Computed values

formula	symmetry	method	result
Mo2MnB2	P4/mbm	r2SCAN, from the Fermi surface	mean intraband plasma frequency 3.23 eV
InBF4	Pnma	DFT-HSE06	calculated minimum direct band gap 5.38 eV
Cs₃Mn₂GeCl₉	#164	r2SCAN+rVV10	atomic volume 27 A^3/atom
BiOAt	#62	r2SCAN+rVV10	E_f -0.9 eV per atom
LiHgSbS3	Cc	r2SCAN+rVV10	atomic volume 23 A^3/atom
Heusler ScCu2Ga	Fm-3m	DFT-r2SCAN	electrical resistivity at 300 K 17 uOhm cm
PdNb₂S₆	#12	r2SCAN+rVV10	E_f -1.0 eV per atom
TlBa₂Nb₃O₁₀	#123	DFT-r2SCAN	atomic volume 15 A^3/atom
TiBF	#63	r2SCAN+rVV10, from the optical spectrum	Drude plasma frequency 3.28 eV
CsAgHg₃O₄	#113	DFT-r2SCAN	calculated bandgap energy 1.6 eV
CuHgSI	Pmc21	r2SCAN+D4, averaged at 300 K	direction-averaged hole mass 1.06 m_0
Zr₃Ti₃MoSb₂	#189	DFT-r2SCAN	atomic volume 20 A^3/atom